Simulation summary

Mg3O4Zn (Cmmm, #65), +2% biaxial strain parallel to (001), zero out-of-plane strain by evGW@r2SCAN => calculated E_gap 6.44 eV